DFT results

* trigonal Mn₂SnF₆ (P-31m): r2SCAN+U C11 109 GPa, C12 67.7 GPa, C13 56.9 GPa, C33 61.4 GPa, C44 28.2 GPa, C15 -7.8 GPa
* rhombohedral LiOsO₃ (R-3c): r²SCAN C11 341 GPa, C12 111 GPa, C13 138 GPa, C33 251 GPa, C44 130 GPa, C14 -53.3 GPa